Calculated properties

CuAl3As2Se2 [P-4m2]; DFT-r2SCAN; electric field gradient Vzz at Cu -1.28 ×10²¹ V/m²; quadrupole asymmetry parameter for copper 0.00; absolute value of the nuclear quadrupole coupling constant of copper 6.82 MHz; highest nuclear quadrupole resonance frequency of copper 3.41 MHz; electric field gradient Vzz at As 0.64 ×10²¹ V/m²; quadrupole asymmetry parameter for arsenic 0.86
RbZnSnCl5 [C2/c]; r²SCAN+rVV10; electric field gradient Vzz at Rb 4.27 ×10²¹ V/m²; quadrupole asymmetry parameter for rubidium 0.48; absolute value of the nuclear quadrupole coupling constant of rubidium 13.8 MHz; highest nuclear quadrupole resonance frequency of rubidium 7.15 MHz; electric field gradient Vzz at Zn -1.40 ×10²¹ V/m²; quadrupole asymmetry parameter for zinc 0.77